formula	space group	system	theory	remark	harmonic wavenumber [cm-1]
amorphous SiO2 surface carrying 4.1 × 10¹⁴ OH/cm²	-	loss peak (mostly the Si-O stretch of O bonded to Hf and Si) in the infrared difference spectrum (after less before, reacting groups only, field normal to the surface, 20 cm-1 line width) of the step O-H* + O-Hf(NEtMe)3* → (O)2Hf(NEtMe)2* + HNEtMe (earlier: Hf(NEtMe)4 binds at O-H and loses NEtMe as HNEtMe), supercell cross-section 1.5 nm²	r²SCAN+rVV10	such values missed their lab check in r2SCAN+rVV10; one small patch, and a learned potential made the glass; the product may have lower forms	984
monoclinic HfO2	P21/c, #14	hafnium-site phosphorus, charge +1, C1 symmetry, local vibrational mode: the 3rd highest of 4, mainly a stretch of O-P	RPBE at r²SCAN's lattice	its lab check passed, but had no case like this	926
H/Si(100)-(2×1) at 1 ML coverage (one H on each dimerized Si)	-	band of the Si-H stretch of SiH bonded to three Si (one mode per cell) at the reacting site after the step Si-H* + SiMe3Cl → Si-SiMe3* + HCl, supercell cross-section 1.2 nm²	rev-vdW-DF2	the product may have lower forms	2107
alpha-Al2O3	R-3c	C on Al's site next to a vacancy of O, charge +3, C1 symmetry, local vibrational mode: the 3rd highest of 3, mostly of atoms other than the defect's C	r²SCAN	its lab check passed, but had no case like this	1084
β-Si3N4(0001) with 6.0 NH2 and 6.0 NH per nm²	-	band of the bend of NH bonded to two Si (the 2nd highest in wavenumber of 3 such; one mode per cell) at the reacting site after the step N-H* + SiMe3Cl → N-SiMe2Cl* + CH4, 1.5 nm² cell	rev-vdW-DF2	such values missed their lab check in r2SCAN+rVV10; the product may have lower forms	1192
4H-SiC	P63mc	Cl on C's site next to Si on C's site, 4H polytype, charge +3, C1 symmetry, local vibrational mode: the highest of 2, in a phonon gap	HSE06 at r²SCAN's lattice	its lab check passed, but had no case like this	698